* OH-terminated amorphous SiO2 (4.1 OH/nm²), reaction O-H* + SiHMe(OEt)2 → O-SiHMe(OEt)* + EtOH (first ligand exchange), 1.45 nm² surface cell: transition-state theory on r2SCAN+rVV10 (remark: this method missed its lab check on barriers; one patch of a glass that a learned potential made) common logarithm of the rate constant in s⁻¹ for the adsorbed reactant to cross the barrier at 100 °C -2.2, common logarithm of the rate constant in s⁻¹ for the adsorbed reactant to cross the barrier at 200 °C 0.9, common logarithm of the rate constant in s⁻¹ for the adsorbed reactant to cross the barrier at 300 °C 3.0, common logarithm of the rate constant in s⁻¹ for the adsorbed reactant to cross the barrier at 400 °C 4.4
* otherwise H-terminated Ge(001)-(2×1), reaction SiH3* + H* → SiH2* + H2(g) (elimination from an adsorbed fragment; the group's H leaves with the other site's H) at neighbouring atoms of two dimers in one row (Ge-SiH3 and Ge-H), 2.56 nm² surface cell: transition-state theory on RPBE//r2SCAN+rVV10 (remark: not checked against measurements; may be too high, as the path was followed without spin) log10 of the rate constant in s⁻¹ at 300 °C -5.9, log10 of the rate constant in s⁻¹ at 400 °C -3.0, log10 of the rate constant in s⁻¹ at 500 °C -0.9
* chlorine-terminated Si(001)-2×1 surface, in-plane strain −1.5% (positive = tensile), reaction Ge (second layer) + Si (top layer) → Ge (top layer) + Si (second layer) (direct exchange between the top two layers; the two bonded atoms swap places directly, with no adatom or vacancy to help), 2.29 nm² surface cell: transition-state theory on r2SCAN+rVV10 (remark: not checked against measurements) log10 of the rate constant in s⁻¹ at 400 °C -12.9, log10 of the rate constant in s⁻¹ at 600 °C -6.8, log10 of the rate constant in s⁻¹ at 800 °C -3.0, log10 of the rate constant in s⁻¹ at 1000 °C -0.4
* Si(100)-(2×1), with one H on each dimer atom, reaction Si-H* + Ti(NMe2)4 → Si-Ti(NMe2)3* + HNMe2 (ligand exchange on a hydrogen-ended surface), 1.18 nm² cell: transition-state theory on r2SCAN+rVV10 (remark: not checked against measurements; a lower path may exist) common logarithm of the rate constant in s⁻¹ for the adsorbed reactant to cross the barrier at 100 °C 5.1, common logarithm of the rate constant in s⁻¹ for the adsorbed reactant to cross the barrier at 200 °C 6.8, common logarithm of the rate constant in s⁻¹ for the adsorbed reactant to cross the barrier at 300 °C 7.8, common logarithm of the rate constant in s⁻¹ for the adsorbed reactant to cross the barrier at 400 °C 8.6
* bilayer-stepped 4H-SiC(0001), otherwise H-saturated, reaction CH3* → CH2* + H* (decomposition of an adsorbed fragment; the group's H moves to a surface C atom that is two bonds from its site) at two neighbouring atoms of a step's edge (C-CH3 and bare C), 2.62 nm² surface cell: transition-state theory on RPBE//r2SCAN+rVV10 (remark: r2SCAN+rVV10 missed its lab check on barriers) log10 of the rate constant in s⁻¹ at 1100 °C 8.6, log10 of the rate constant in s⁻¹ at 1350 °C 9.2, log10 of the rate constant in s⁻¹ at 1600 °C 9.7